crystal & symmetry & method & net magnetic moment [μB per atom] \\
\hline
U$_{2}$SiB & Pmn2$_{1}$, no. 31 & r2SCAN & 0.00 \\